| formula | space group | method | absorption of a small sphere in water (400 to 700 nm) [μm²/μm³] | absorption of a small sphere in water (700 to 1350 nm) [μm²/μm³] |
|---|---|---|---|---|
| Co1 Ga5 Yb1 | P4/mmm, No. 123 | r2SCAN | 9.2 | 4.8 |
| Pt3Ge2 | Pnma | r2SCAN | 15 | 4.9 |
| Ga4 Y3 | Cmcm, No. 63 | r2SCAN | 16 | 7.1 |
| Al2 Ni4 Y1 Zn1 | R$\bar{3}$m, No. 166 | r2SCAN | 26 | 4.4 |
| Ba1 In4 Ir1 Pd2 | R$\bar{3}$m, No. 166 | r2SCAN | 24 | 5.6 |
| Ba2 Bi1 Ge3 Mg4 | P$\bar{4}$m2, No. 115 | r2SCAN | 10 | 8.7 |
| Ba1 Ca2 Mg2 Sn2 | R$\bar{3}$m, No. 166 | r2SCAN | 12 | 3.6 |
| Sc2Mg3Pt4 | C2/m | r2SCAN | 24 | 3.7 |
| Ge1 Ni1 Sr2 | R3m, No. 160 | r2SCAN+rVV10 | 43 | 7.6 |
| Ag2 Pd5 Sc1 | I4/mmm, No. 139 | r2SCAN | 14 | 4.7 |
| Cu2 In1 | Fd$\bar{3}$m, No. 227 | r2SCAN | 12 | 2.5 |
| As2 Ni7 Ta1 | I4/mmm, No. 139 | r2SCAN | 14 | 3.7 |
| Ir1 Rh1 | C2/m, No. 12 | r2SCAN | 7.4 | 2.2 |
| Co1 Fe12 Ge3 | Pm$\bar{3}$m, No. 221 | r2SCAN | 16 | 6.1 |
| RhPtAuIn | Pmmm | r2SCAN | 16 | 5.2 |
| Bi3 Pr5 | P6$_3$/mcm, No. 193 | r2SCAN+rVV10 | 13 | 6.4 |
| S4 Sc6 Zn1 | Cmcm, No. 63 | r2SCAN | 31 | 7.0 |
| Mg2HfRh5B2 | P4/mbm | r2SCAN | 16 | 6.7 |
| LaScZn17 | R3m | r2SCAN | 9.1 | 3.9 |
| Co1 Fe1 Rh1 | I4mm, No. 107 | r2SCAN | 12 | 4.0 |
| Fe1 O6 Rh1 Sr2 | Fm$\bar{3}$m, No. 225 | r2SCAN+U | 9.6 | 5.8 |
| Ga2 Zn17 | R$\bar{3}$m, No. 166 | r2SCAN | 4.8 | 1.5 |
| Pd5 Sr2 Zn5 | Pmmm, No. 47 | r2SCAN | 26 | 4.9 |
| In1 Nb3 | P4/mmm, No. 123 | r2SCAN | 11 | 3.5 |